Computed values

* CdHg2ZnS4 (Cm), -0.5% uniaxial strain along [100]: r²SCAN energy relative to the unstrained structure 0.133 meV/atom, uniaxial stress σ (positive in tension) -0.353 GPa
* S2 Sb2 Te1 (#166), (0001) biaxial strain, ε∥ = +1.5%, ε⊥ = 0: PET-OMAD-S+D3(BJ) (machine-learned potential) energy relative to the unstrained structure 3.680 meV/atom, mean biaxial stress (tension positive) 1.521 GPa